With DFT (r2SCAN), we obtain for an extra Ir atom in amorphous LaAlO3 (charge +1, mean over cells) (remark: a learned potential made the glass; an electronic state is unsure; a saddle is unconfirmed) an Ir Bader charge, transition-state configuration of migration of 0.20 e, a total magnetization at the diffusion saddle point of 1 Bohr magnetons, a distance from Ir to its nearest atom at the transition state of migration of 1.90 angstrom and a strain energy of the amorphous host at the migration saddle point of 4.30 eV.
With DFT (r2SCAN), we obtain for iridium interstitial migration in Nb₄N₃ in I4/mmm, No. 139 a Bader charge of Ir in the lowest-energy configuration of -1.41 e, a local magnetic moment on Ir in the most stable configuration of 0 Bohr magnetons, a ground-state relaxation volume of 17.5 Å^3 and a minimum Ir-Nb distance in the ground state of 2.34 angstrom.
Calculations on iridium diffusion by exchange with a vacancy in MoP (molybdenum phosphide) in P6̄m2, No. 187 (replacing molybdenum, with a molybdenum-site vacancy as its partner) with DFT (r2SCAN) (remark: a structure wasn't relaxed in its final electronic state) yield a Q_B(Ir, TS) from Bader charge analysis of -0.26 e, a magnetic moment of Ir at the transition state of 0.01 Bohr magnetons, a saddle-point relaxation volume of 4.1 Å^3, a shortest Ir-P interatomic distance at the saddle point of 2.45 angstrom and a shortest Ir-Mo interatomic distance at the saddle point of 3.16 angstrom.
With r2SCAN on r2SCAN+rVV10 geometries, we obtain for a surface Ir atom (bonded to 9 Ir, and to Ta of the adsorbate; 0.1 Å above the adsorbate-free surface's top heavy atom) beside intact adsorbed Ta(NtBu)(NEt2)3 on clean Ir(111) (0.63 nm⁻² coverage) a net Bader charge of the iridium atom in the ground state of -0.39 e and a net Bader charge of the core-ionized iridium atom, core-hole charge included of -0.51 e.